{"formula": "a-GeO2", "case": "one HF molecule, energetically preferred site in one glass model, centered 2.63 Å from the nearest atom of the unperturbed network, closest approach H–O at 1.72 Å", "xc": "r²SCAN+rVV10", "remark": "not checked against measurements; a learned potential made the glass", "E(host + dissolved gas) − E(host) − E(free gas) [eV]": -0.79, "change in zero-point energy on dissolution [eV]": 0.07}
{"formula": "(110) face of bare niobium", "case": "ordered monolayer of the carboxylic acid C19H38O2 (R-COOH → RCOO* + ½ H2, R = octadecyl), 5.21 molecules/nm², 2 per cell", "xc": "BEEF-vdW on rev-vdW-DF2 geometries", "remark": "not checked against measurements; a carboxylate has bent over, and binds through its carbon too", "energy of reaction per attached molecule starting from the unfunctionalised substrate and the gas (negative if downhill) [eV]": -3.27}